- substrate-free ZrO₂ film with a thickness of 8 cation layers, cut parallel to the (101) plane of the polar Pca21 crystal, polar axis along c, under +3% biaxial strain, clean surfaces: one-shot HSE06 on r2SCAN+rVV10 orbitals and geometries (remark: not checked against measurements; includes the effect of the field from its faces' net charge; it may have no barrier to the lower form; only metastable) slab excess energy over the equally strained bulk, divided by the combined area of both faces 1.507 J/m^2, total energy referenced to the zero-strain bulk monoclinic phase (space group P21/c) 589.0 meV per cation
- substrate-free Hf₀.₅Zr₀.₅O₂ film with a thickness of 2 cation layers, cut parallel to the (001) plane of the polar Pca21 crystal, polar axis along c, alternating Hf and Zr planes, 2 H₂O adsorbed per 26 Å² surface cell on each side: HSE06 on r2SCAN+rVV10 geometries (remark: not checked against measurements; includes the effect of the field from its faces' net charge; it may have no barrier to the lower form; only metastable) slab energy in excess of the bulk crystal and free H₂O at 0 K, divided by the total area of both surfaces 0.037 J/m^2, relative energy (references: bulk monoclinic P21/c and free H₂O, 0 K) 97.5 meV per cation
- a free-standing (201) film of 3 cation layers cut from antipolar orthorhombic (Pbca) HfO2, indexed on a 10.0 × 5.2 × 5.0 Å cell, bare: r2SCAN on r2SCAN+rVV10 geometries (remark: not checked against measurements; the film left that phase as it relaxed, and what it became depends on the search) surface excess energy per unit area relative to the parent crystal, averaged over both sides 1.541 J/m^2, energy above the bulk monoclinic (P21/c) polymorph 1230.1 meV per cation, abs. face-to-face vacuum-level offset 0.00 eV
- a free-standing (001) film of 2 cation layers cut from α-PbO2-type (Pbcn) GeO2, indexed on a 4.3 × 5.3 × 4.8 Å cell, bare: one-shot HSE06 on r2SCAN+rVV10 orbitals and geometries (remark: not checked against measurements; the film left that phase as it relaxed, and what it became depends on the search) surface excess energy per unit area relative to the parent crystal, averaged over both sides 0.743 J/m^2, energy above the bulk P42/mnm rutile phase 646.6 meV per cation